First-principles data

* Fe replacing In, plus added H, near the interface of an amorphous HfO2 layer on amorphous In2O3, 3.0 Å into the a-In2O3 from interface 1: TASK (remark: one site in one model; shallow levels aren't counted; includes a wider rearrangement of the stack; a more oxidized form may be more stable) q(E_F = E_VBM), a-In2O3 4 e, thermodynamically stable charge state for E_F at the a-In2O3 CBM 1 e